Simulation summary

Rb₅SrK₂Zn₄Ge₄ (#8), dopants far apart | MS0 | largest local spin magnetic moment μ_spin: 0.000 μ_B
KMnF₃, film with its surfaces parallel to the (100) planes, approx. thickness 9 Å, H instead of the outermost F | DFT (LDA) | largest local spin magnetic moment μ_spin: 4.575 μ_B
CsNiI3 (P63/mmc) | LDA+U+SOC (remark: not the ground state) | largest local spin magnetic moment μ_spin: 1.448 μ_B | largest single-atom μ_orb (magnitude): 0.128 μ_B
Mn₂GeS₄ (#227) | DFT (LDA) (remark: doubtful: the result may owe much to the strain of another method's geometry) | largest local spin magnetic moment μ_spin: 3.873 μ_B; vs expt.: Mn2GeS4 (orthorhombic, Pnma): ordered moment 4.7 μB (for Mn, 4.2 K)